Computed values

ordered RuSe<sub>0.5</sub>S<sub>1.5</sub> (P2<sub>1</sub>, no. 4) by r2SCAN → m<sub>h</sub>* (11° from a*) 2.5 m0, effective hole mass at right angles to that direction 2.0 m0
MgSbS2Cl (C2/m) by r2SCAN+rVV10 → hole eff. mass (c direction) 1.6 m0, m*<sub>h</sub>,b 1.7 m0, effective hole mass parallel to a 3.4 m0
GdAu2O4 (C2/c) by r2SCAN → m<sub>h</sub>* (4° from c) 5.9 m0, m*<sub>h</sub>,b 14 m0, m<sub>h</sub>* (4° from a*) 19 m0
CsCuTeBr6 (C2) by r2SCAN+rVV10 → m*<sub>h</sub>,b 13 m0, hole effective mass m<sub>h</sub>* at 9° from [100] 23 m0